Calculated properties

DFT-PBE predicts that GeSi7 in P-43m, #215 (uniaxial strain ∥ [111]: -2%) (remark: without LO-TO splitting) has a highest-frequency Γ mode without LO–TO splitting of 503 1/cm.